Simulation summary

- monoclinic ZrO2 (P21/c), Cl on O's site next to N on O's site, charge -1, spin 1/2, on the O site with 4 Zr at a mean 2.21 Å and the O site with 3 Zr at a mean 2.09 Å, about C1 symmetry, nucleus: Zr with 6 O at 2.10 to 2.28 Å and 1 Cl at 2.42 Å, with the most spin: r²SCAN on HSE06 geometries (remark: hardly checked against measurements for such a metal; the orbital term is left out, and may be large; the isotropic part lacks core polarization; in a test radical the isotropic part was over 25% off the all-electron value) ⁹¹Zr dipolar hyperfine term T (A∥ = a_iso + 2T) -8.22 MHz
- HfZrO4 (Pc), La on Hf's site next to a vacancy of O, polar orthorhombic phase, Hf and Zr in alternate (001) planes, charge 0, spin 1/2, on the O site with 2 Hf and 1 Zr at a mean 2.11 Å, about C1 symmetry, nucleus: Zr with 6 O at 2.04 to 2.23 Å, with the most spin: r²SCAN on HSE06 geometries (remark: the isotropic part lacks core polarization; in a test radical the isotropic part was over 25% off the all-electron value) ⁹¹Zr dipolar hyperfine term T (A∥ = a_iso + 2T) -14.0 MHz